{"compound": "O at a Σ = 5 (001) twist boundary in fcc Ir", "system": "replacing Ir at the most open boundary site, coverage of one solute atom per 0.74 nm²", "method": "DFT-r2SCAN", "remark": "this method missed its lab check; the solute relaxes over 1 Å off that site", "E_seg relative to a substitutional site in bulk Ir (negative if bound) [eV]": -0.63}